Calculated properties

When the point defect Fe_Hf in Hf2Si (dihafnium silicide) (I4/mcm) (1-in-16 replacement) is calculated with DFT-PBEsol, the substitutional energy is 2.01 eV.